{"compound": "pseudomorphic Pt overlayer on clean TiN(100)", "method": "rev-vdW-DF2", "remark": "the same calculation in r2SCAN+rVV10 missed its lab check on wetting", "film growth energy per atom for ML 1 with unstrained bulk metal as the reference (negative sign = wetting) [eV]": 0.76, "energy cost per atom of growing monolayer 2 from strain-free bulk metal [eV]": 0.20, "energy cost per atom of growing monolayer 3 from strain-free bulk metal [eV]": 0.14, "Δγ for the first monolayer, bulk-metal reference [J m-2]": 1.36}
{"compound": "epitaxial Os strained to the in-plane lattice of Rh(110)", "method": "r2SCAN+rVV10", "remark": "this method missed its lab check on wetting; the slab's magnetism may be an artefact", "film growth energy per atom for ML 1 with unstrained bulk metal as the reference (negative sign = wetting) [eV]": 0.85, "energy cost per atom of growing monolayer 2 from strain-free bulk metal [eV]": -0.03, "energy cost per atom of growing monolayer 3 from strain-free bulk metal [eV]": 0.27, "Δγ for the first monolayer, bulk-metal reference [J m-2]": 1.34, "E_b(1 ML) = (E_slab + N E_atom − E_ML/slab)/N [eV]": 7.71, "energy change per atom on swapping the first monolayer with the substrate's outermost layer [eV]": -0.71}
{"compound": "epitaxial Zn strained to the in-plane lattice of Au(100)", "method": "r2SCAN+rVV10", "remark": "this method missed its lab check on wetting", "film growth energy per atom for ML 1 with unstrained bulk metal as the reference (negative sign = wetting) [eV]": -0.14, "energy cost per atom of growing monolayer 2 from strain-free bulk metal [eV]": -0.05, "energy cost per atom of growing monolayer 3 from strain-free bulk metal [eV]": 0.05, "Δγ for the first monolayer, bulk-metal reference [J m-2]": -0.28, "E_b(1 ML) = (E_slab + N E_atom − E_ML/slab)/N [eV]": 1.83, "energy change per atom on swapping the first monolayer with the substrate's outermost layer [eV]": -0.50}
{"compound": "epitaxial Au strained to the in-plane lattice of Mo(110)", "method": "r2SCAN+rVV10", "remark": "this method missed its lab check on wetting", "film growth energy per atom for ML 1 with unstrained bulk metal as the reference (negative sign = wetting) [eV]": -0.59, "energy cost per atom of growing monolayer 2 from strain-free bulk metal [eV]": -0.04, "energy cost per atom of growing monolayer 3 from strain-free bulk metal [eV]": 0.06, "Δγ for the first monolayer, bulk-metal reference [J m-2]": -1.34, "E_b(1 ML) = (E_slab + N E_atom − E_ML/slab)/N [eV]": 4.40, "energy change per atom on swapping the first monolayer with the substrate's outermost layer [eV]": 1.42}
{"compound": "epitaxial Os strained to the in-plane lattice of Ta(110)", "method": "r2SCAN+rVV10", "remark": "this method missed its lab check on wetting", "film growth energy per atom for ML 1 with unstrained bulk metal as the reference (negative sign = wetting) [eV]": 0.15, "energy cost per atom of growing monolayer 2 from strain-free bulk metal [eV]": 1.01, "energy cost per atom of growing monolayer 3 from strain-free bulk metal [eV]": 0.57, "Δγ for the first monolayer, bulk-metal reference [J m-2]": 0.32, "E_b(1 ML) = (E_slab + N E_atom − E_ML/slab)/N [eV]": 8.41, "energy change per atom on swapping the first monolayer with the substrate's outermost layer [eV]": -0.25}
{"compound": "epitaxial Ru strained to the in-plane lattice of Ta(100)", "method": "r2SCAN+rVV10", "remark": "this method missed its lab check on wetting", "film growth energy per atom for ML 1 with unstrained bulk metal as the reference (negative sign = wetting) [eV]": -0.86, "energy cost per atom of growing monolayer 2 from strain-free bulk metal [eV]": 0.96, "energy cost per atom of growing monolayer 3 from strain-free bulk metal [eV]": 0.44, "Δγ for the first monolayer, bulk-metal reference [J m-2]": -1.27, "E_b(1 ML) = (E_slab + N E_atom − E_ML/slab)/N [eV]": 7.53, "energy change per atom on swapping the first monolayer with the substrate's outermost layer [eV]": 0.47}
{"compound": "epitaxial Rh strained to the in-plane lattice of W(100)", "method": "PBEsol", "remark": "the same calculation in r2SCAN+rVV10 missed its lab check on wetting", "film growth energy per atom for ML 1 with unstrained bulk metal as the reference (negative sign = wetting) [eV]": -1.22, "energy cost per atom of growing monolayer 2 from strain-free bulk metal [eV]": 0.39, "energy cost per atom of growing monolayer 3 from strain-free bulk metal [eV]": 0.30, "Δγ for the first monolayer, bulk-metal reference [J m-2]": -1.96, "E_b(1 ML) = (E_slab + N E_atom − E_ML/slab)/N [eV]": 7.89, "energy change per atom on swapping the first monolayer with the substrate's outermost layer [eV]": 1.71}
{"compound": "epitaxial Ta strained to the in-plane lattice of W(100)", "method": "r2SCAN+rVV10", "remark": "this method missed its lab check on wetting; the slab's magnetism may be an artefact", "film growth energy per atom for ML 1 with unstrained bulk metal as the reference (negative sign = wetting) [eV]": -0.78, "energy cost per atom of growing monolayer 2 from strain-free bulk metal [eV]": -0.20, "energy cost per atom of growing monolayer 3 from strain-free bulk metal [eV]": -0.15, "Δγ for the first monolayer, bulk-metal reference [J m-2]": -1.26, "E_b(1 ML) = (E_slab + N E_atom − E_ML/slab)/N [eV]": 9.09, "energy change per atom on swapping the first monolayer with the substrate's outermost layer [eV]": 0.59}